{"formula": "hydroxylated m-HfO₂(001) (7.6 bridging OH nm⁻²)", "case": "reaction O-H* + SiH(NMe2)3 → O-SiH(NMe2)2* + HNMe2 (first ligand exchange), 1.06 nm² surface cell", "xc": "HSE06-D3(BJ)//r2SCAN+rVV10", "energy of the slab's lowest unoccupied state relative to the vacuum level after reaction and removal of any gas-phase product [eV]": -1.20}
{"formula": "−3.0% biaxially strained Si(001)-2×1 with H termination", "case": "neutral Ga atom on Si's site, 2.22 nm² surface cell", "xc": "r2SCAN+rVV10", "remark": "its k-points omit Γ, so the gap may be too wide", "lowest unoccupied level of the slab (with Ga in the top atomic layer, without that site's H, relative to vacuum) [eV]": -3.71}
{"formula": "α-cristobalite SiO₂(101) with 4.9 NH₂ per nm²", "case": "etch step (*O)3Si(OH) + H2O(g) + H2O(g) → (*O)2Si(OH)2 + *OH + H2O(g) (H2O breaking the Si-O back bond, with a second H2O as the proton's relay), 1.63 nm² supercell", "xc": "HSE06-D3(BJ)//r2SCAN+rVV10", "remark": "the surface is metastable, as it has a lower form", "slab LUMO energy vs. vacuum after reaction, with any gas-phase product removed [eV]": -0.67}
{"formula": "otherwise H-covered Si(110)", "case": "reaction CH3* + H* → CH4(g) (recombinative desorption) at two top atoms that face each other across a trough (Si-CH3 and Ge-H), 1.25 nm² cell", "xc": "r2SCAN+rVV10", "remark": "its k-points omit Γ, so the gap may be too wide", "energy of the slab's lowest unoccupied state relative to the vacuum level after reaction and removal of any gas-phase product [eV]": -4.04}
{"formula": "H-covered Si(001)-2×1, strained by −3.0% in its plane", "case": "neutral N atom on Si's site, 2.22 nm² cell", "xc": "r2SCAN+rVV10", "remark": "includes a rearrangement of the surface; its k-points omit Γ, so the gap may be too wide", "lowest unoccupied level of the slab (with N in the third atomic layer (under a dimer row), relative to vacuum) [eV]": -3.80, "highest occupied level of the slab (with N in the fourth atomic layer (between the dimer rows), relative to vacuum) [eV]": -4.86, "lowest unoccupied level of the slab (with N in the fourth atomic layer (between the dimer rows), relative to vacuum) [eV]": -3.96, "highest occupied level of the slab (with N in the fourth atomic layer (under a dimer row), relative to vacuum) [eV]": -3.99}
{"formula": "Ge(111), with one H on each top Ge atom", "case": "etch step (*Ge)2GeF2 + HF(g) + HF(g) → (*Ge)GeF3 + *GeH + HF(g) (HF breaking the Ge-Ge back bond, with a second HF as the proton's relay; once the site has reacted with 1 HF), 1.25 nm² cell", "xc": "HSE06-D3(BJ)//r2SCAN+rVV10", "remark": "its k-points omit Γ, so the gap may be too wide", "slab LUMO energy vs. vacuum after reaction, with any gas-phase product removed [eV]": -3.79}